Computed values

Formula; Symmetry; Method; Result
Ti3Pd; No. 223; DFT (r2SCAN); "modulus of the palladium nuclear quadrupole coupling e²Qq/h 8.53 MHz; position of the highest-frequency peak in the palladium NQR spectrum 2.55 MHz"
Cs2SrAs2O7; No. 15; DFT (r2SCAN); "modulus of the strontium nuclear quadrupole coupling e²Qq/h 26.7 MHz; position of the highest-frequency peak in the strontium NQR spectrum 4.41 MHz; EFG tensor eigenvalue Vzz for As 15.0 ×10²¹ V/m²; EFG asymmetry parameter η at the As site 0.10; modulus of the arsenic nuclear quadrupole coupling e²Qq/h 113 MHz; position of the highest-frequency peak in the arsenic NQR spectrum 56.5 MHz"